At the r²SCAN+rVV10 level, a free-standing (001) film of 6 cation layers cut from polar orthorhombic (Pca21) HfO2 (polar axis c, 1×2 cell, with 2 × (OH⁻ added on the positive face and H⁺ added on the negative face), doped with 1 Ce for Hf per 52 Å² cell, dopants in the middle layers) (remark: not checked against measurements; includes a lasting rearrangement of the host) shows a solution energy (taking up fluorite CeO2 and giving off monoclinic HfO2) of 0.532 eV per Ce.